DFT results

single Pd atom on suspended single-layer 1T-ZrS$_{2}$ with one V_S in the top face, adsorbed from above, 47-atom sheet supercell by r2SCAN+rVV10 → highest occupied molecular orbital (HOMO) energy with respect to the vacuum on the atom's side of the sheet -6.38 eV, LUMO energy referenced to vacuum at the atom-bearing face -5.11 eV
single Hf atom on freestanding 1H-MoS$_{2}$ monolayer with one S vacancy in the top S layer, adsorbed from above, 80-atom sheet supercell by HSE06+rVV10 on r2SCAN+rVV10 geometries → highest occupied molecular orbital (HOMO) energy with respect to the vacuum on the atom's side of the sheet -5.87 eV, LUMO energy referenced to vacuum at the atom-bearing face -3.91 eV
one iridium atom on an unsupported 1H-WSe$_{2}$ monolayer with a pair of selenium vacancies stacked directly above one another in the two faces, relaxed adsorbed position, 79 atoms per periodic cell of the sheet by r2SCAN+rVV10 → highest occupied molecular orbital (HOMO) energy with respect to the vacuum on the atom's side of the sheet -4.98 eV, LUMO energy referenced to vacuum at the atom-bearing face -4.37 eV
one iron atom on an unsupported, defect-free monolayer of 1T-PtS$_{2}$, relaxed adsorbed position, 48 atoms per periodic cell of the sheet by r2SCAN+rVV10 (remark: the spin state depends on the k-mesh) → highest occupied molecular orbital (HOMO) energy with respect to the vacuum on the atom's side of the sheet -5.10 eV, LUMO energy referenced to vacuum at the atom-bearing face -4.70 eV
K single atom on suspended monolayer h-BN with a single V_B defect, relaxed adsorbed position, 71 atoms per periodic cell of the sheet by HSE06+rVV10 on r2SCAN+rVV10 geometries → highest occupied molecular orbital (HOMO) energy with respect to the vacuum on the atom's side of the sheet -5.43 eV, LUMO energy referenced to vacuum at the atom-bearing face -2.66 eV
single Ru atom on freestanding 1H-WSe$_{2}$ monolayer with two adjacent Se vacancies in the top Se layer, adsorbed from above, 79-atom sheet supercell by HSE06+rVV10 on r2SCAN+rVV10 geometries → highest occupied molecular orbital (HOMO) energy with respect to the vacuum on the atom's side of the sheet -5.18 eV, LUMO energy referenced to vacuum at the atom-bearing face -3.84 eV
one Ni atom on free-standing monolayer 1H-MoS2 with two S vacancies, one in each face and as close as they can be, at 2% biaxial tension, where it lands, in a periodic sheet of 79 atoms by HSE06+rVV10 on r2SCAN+rVV10 geometries → highest occupied molecular orbital (HOMO) energy with respect to the vacuum on the atom's side of the sheet -6.09 eV, LUMO energy referenced to vacuum at the atom-bearing face -4.65 eV
one Ca atom on free-standing pristine monolayer 1T-PtS2, where it lands, in a periodic sheet of 48 atoms by HSE06+rVV10 on r2SCAN+rVV10 geometries → highest occupied molecular orbital (HOMO) energy with respect to the vacuum on the atom's side of the sheet -4.78 eV, LUMO energy referenced to vacuum at the atom-bearing face -3.60 eV